{"formula": "HfZrO₄ (HZO)", "sg": "No. 7", "case": "Al_Zr–Si_Hf, polar orthorhombic, layer-by-layer Hf/Zr ordering on (001), defect charge -1", "xc": "DFT-r2SCAN", "remark": "such values missed their lab check, which had only other elements", "Hf 4f binding energy shift relative to defect-free bulk in the initial-state approximation (single atom 3.0 Å from the defect centre) [eV]": -0.51, "Zr 3d binding energy shift relative to defect-free bulk in the initial-state approximation (single atom 4.2 Å from the defect centre) [eV]": -0.44, "Hf 4f binding energy shift relative to defect-free bulk in the initial-state approximation (single atom 5.3 Å from the defect centre) [eV]": -0.16}
{"formula": "monoclinic HfO2", "sg": "P21/c", "case": "Al on Hf's site, charge -1", "xc": "DFT-r2SCAN", "remark": "such values missed their lab check, which had only other elements; the frozen core may make Hf's shifts 10 to 20% too large", "Hf 4f binding energy shift relative to defect-free bulk in the initial-state approximation (single atom 3.1 Å from the defect centre) [eV]": -0.29, "Hf 4f binding energy shift relative to defect-free bulk in the initial-state approximation (single atom 3.3 Å from the defect centre) [eV]": -0.21, "Hf 4f binding energy shift from the defect-free crystal in the initial-state approximation, for one atom 3.4 Å from the defect centre (lower value of 2 site types at this distance) [eV]": -0.25, "initial-state Hf 4f core-level shift (CLS, binding-energy scale) from pristine bulk for one atom in the shell 3.4 Å from the defect center, higher in value of the shell's 2 site classes [eV]": -0.18, "Hf 4f binding energy shift relative to defect-free bulk in the initial-state approximation (single atom 3.5 Å from the defect centre) [eV]": -0.39, "Hf 4f binding energy shift relative to defect-free bulk in the initial-state approximation (single atom 3.6 Å from the defect centre) [eV]": -0.33}
{"formula": "HfSiO₄ (hafnium silicate)", "sg": "No. 141", "case": "V_Si–Hᵢ, charge state -3", "xc": "DFT-r2SCAN", "remark": "such values missed their lab check, which had only other elements; the frozen core may make Hf's shifts 10 to 20% too large", "Hf 4f binding energy shift relative to defect-free bulk in the initial-state approximation (single atom 2.7 Å from the defect centre) [eV]": -1.43, "Hf 4f binding energy shift relative to defect-free bulk in the initial-state approximation (single atom 2.9 Å from the defect centre) [eV]": -1.70, "Hf 4f binding energy shift relative to defect-free bulk in the initial-state approximation (single atom 3.2 Å from the defect centre) [eV]": -0.94, "Hf 4f ΔBE (initial state, defective minus perfect crystal, 2-atom average at 3.6 Å from the defect center) [eV]": -1.54, "Hf 4f binding energy shift relative to defect-free bulk in the initial-state approximation (single atom 3.8 Å from the defect centre) [eV]": -1.50}